DFT results

monoclinic AlBN2(010) (Cm, no. 8), film thickness 5.3 Å | HSE06@PBE | EA 2.69 eV
TaGe2 (Fddd), (001) surface, 8.9 Å film | DFT-PBE | computed band gap 0.00 eV; vs experiment: bulk TaGe2 (phase not stated): band gap 0 eV (metallic, no gap)
orthorhombic Ca2Sr2SiGe (Pmn21, no. 31), Sc_{Ca} center (next to 1 Ge and 3 Si), 1 in every 8 substituted | DFT-PBEsol | lattice constant a 4.878 angstrom | unit-cell parameter b 7.997 angstrom | unit cell dimension c 8.935 angstrom | average nearest-neighbor distance at the 4-coordinate dopant site 2.830 angstrom | change in cell volume per atom -1.789 %
CdGeAs2, (110) film, about 8 Å thick (on the ordered crystal's own axes) | DFT-PBEsol | ionization potential (IP) 4.98 eV
InAlN2 (I-42d), (110) surface, 8.3 Å film | DFT (LDA) | EA 4.66 eV
tetragonal ordered PbSe0.5S0.5(110) (P4/mmm, no. 123), film thickness 6.1 Å | DFT (LDA) | ionization potential (IP) 4.74 eV
rock-salt CsF(110), film thickness 6.3 Å | HSE06@PBE | EA 0.80 eV
trigonal Al2NP(11-20) (P3m1, no. 156), film thickness 5.2 Å | DFT-HSE06 | EA 3.56 eV
hexagonal ZrBr3 (P63/mcm, no. 193) | TPSS (remark: doubtful) | near-Fermi-level density of states (DOS, window half-width ≈ 0.4 eV) 0.318 states/eV per atom
orthorhombic Li4SiO4 (Cmcm, no. 63) | DFT (LDA) | hole eff. mass (directional harmonic avg.) 2.642 mₑ
VRu2IrO8 (Pm) | BLYP (remark: doubtful: it includes the strain energy of another functional's geometry) | ΔE_f -1.41 eV/atom
rhombohedral CdPbTe2 (R-3m, no. 166) | PET-OMAD-S (machine-learned potential) | bulk elastic modulus 46 GPa
cotunnite (PbCl2), (010) face, film thickness 9.0 Å | PET-MAD-S 1.6 (machine-learned potential) | γ_surf 0.16 J m⁻²
rhombohedral ZnSnTe2 (R3m, no. 160), freestanding sheet, 2-layer slab | DFT (LDA) | electron band mass 0.33 mₑ
AlNi, thin film exposing the (110) face, ≈12-Å-thick layer | DFT (LDA) | electron work function 4.90 eV
AlN, neutral V_{Al} center, supercell of 36 atoms, under nitrogen-rich conditions | DFT-PBEsol | energy of formation 6.59 eV
monoclinic ZnCd2STe2(010) (Cm, no. 8), film thickness 8.8 Å | DFT-PBE | computed band gap 1.59 eV
trigonal InCu2ScO4 (P-3m1, no. 164), -1% biaxial strain in the (0001) plane | DFT-PBE | lattice constant a 3.269 angstrom | unit cell dimension c 11.65 angstrom
monoclinic Ta3Ge2Si4(001) (C2, no. 5), film thickness 6.7 Å | r²SCAN+rVV10 | computed band gap 0.00 eV
trigonal CrMo3N4(10-10) (P-3m1, no. 164), film thickness 9.7 Å | SevenNet-l3i5 (machine-learned potential) | γ_surf 1.84 J m⁻²
In2SeS (Pmn21), (100) surface, 8.2 Å film | DFT-PBE | ionization potential (IP) 5.70 eV
rhombohedral GaInSbAs(11-20) (R3m, no. 160), film thickness 6.5 Å | SevenNet-0 (machine-learned potential) | γ_surf 0.39 J m⁻²
trigonal GaIn2Sb3 (P3m1, no. 156), neutral Ga_{In} center (site 1 of 2), 24-atom supercell | DFT-PBEsol (remark: doubtful) | near-Fermi-level density of states (DOS, window half-width ≈ 0.4 eV) 0.061 states/eV per atom
tetragonal ZrO2(100) (P42/nmc, no. 137), film thickness 7.2 Å | DFT-r2SCAN (remark: doubtful: the cells may differ in a second way, such as a distortion that only some of them made, so their differences needn't come from the stated change) | EA 2.17 eV; vs experiment: ZrO2 (phase not stated): electron affinity 2.5 eV
trigonal AlGa2As2Sb (P3m1, no. 156), neutral Sb_{i} center, 24-atom supercell | DFT-PBE | largest host-atom relaxation distance 2.413 angstrom
orthorhombic TaGeSi(010) (Fdd2, no. 43), film thickness 4.4 Å | DFT (LDA) | γ_surf 2.06 J m⁻²
Li2NbBiO6 (R3) | DFT-PBE | bulk elastic modulus 63 GPa
Mo2Co2Ni (I4/mmm) | DFT-PBEsol | near-Fermi-level density of states (DOS, window half-width ≈ 0.4 eV) 1.182 states/eV per atom | spin polarization ratio near the Fermi energy -45.46 % | highest spin moment of any atom 1.073 μB
monoclinic Al6P3SbAs2 (C2, no. 5) | DFT-PBE (remark: doubtful) | static dielectric constant κ 11.5
bcc K(110), film thickness 14.9 Å | DFT-PBEsol | near-Fermi-level density of states (DOS, window half-width ≈ 0.2 eV) 0.903 states/eV per atom
monoclinic ordered GeS1.25Se0.75 (Cm, no. 8) | SCAN (remark: doubtful: it includes the strain energy of another functional's geometry) | ΔE_f -0.20 eV/atom
rhombohedral ordered AlP0.6As0.4 (R3m, no. 160), neutral V_{Al} center (site 3 of 5), 30-atom supercell | DFT-PBEsol | average outward displacement of the defect's nearest neighbors -0.237 angstrom | largest host-atom relaxation distance 0.307 angstrom